Calculated properties

| crystal | symmetry | system | theory | remark | result |
|---|---|---|---|---|---|
| AlHf4C2Sb | P-6m2 | Cd_Sb, 1/4 substitution | r2SCAN meta-GGA | - | a-axis length 3.304 Å; lattice parameter c 14.26 Å; avg. dopant–NN distance (12 neighbors) 3.169 Å; volume change per atom -0.005 % |
| La2Te5 | P2_1/m | Se_Te (site 5 of 5), 1/20 substitution | MACE-MPA-0 (machine-learned potential) | doubtful: it includes the strain energy of another functional's geometry | energy of substitution 0.1 eV |
| GaFe6Si | P4/mmm | - | MACE-MPA-0 (machine-learned potential) | - | atomic volume 12 A^3/atom |
| Zn2La3 (101) | I4/mmm | 11.0 Å slab | r²SCAN+SOC | doubtful: it includes the strain energy of another functional's geometry | surface energy 1.0 J m-2 |
| Ta2Hf3C5 | C2/m | - | r2SCAN meta-GGA | - | a-axis length 5.583 Å; lattice parameter b 3.224 Å; lattice parameter c 13.32 Å |
| Cu2LiKCl4 (100) | I222 | 12.7 Å slab | HSE06 hybrid DFT | - | mean NN distance 2.289 Å; slab thickness d between the centres of the outermost atoms 13.33 Å; minimum nearest-neighbour distance 2.101 Å |
| VMoW2Te8 | P3m1 | v_Te× (site 2 of 8), cell size N_atoms = 36 | r2SCAN meta-GGA | - | total magnetic moment per cell 5 μ_B; largest local spin magnetic moment μ_spin 1.986 μ_B |
| Bi2NdLi3 | P-3m1 | - | HISS | - | computed band gap Eg 0.0 eV |